Compound, Symmetry, Method, Remark, Result
CaGaAlS4, Cmcm, TM, doubtful: the cell isn't fully relaxed, hole effective mass (harmonic mean over directions) 1.407 mₑ
SnZrS3Se, Cm, rVV10, -, formation enthalpy -1.0 eV/atom